DFT results

a Si dangling bond (backed by three Si) with Al in place of the Si near the interface of SiO2 on Si0.75Ge0.25(001) strained to Si (distance from interface 2 into the Si0.75Ge0.25: 0.8 Å) was studied in HSE06 hybrid DFT (remark: one site in one model; this method missed its lab check), where its isotropic Al-27 hyperfine coupling of the atom with the most spin (charge state -1) equals 224.3 MHz.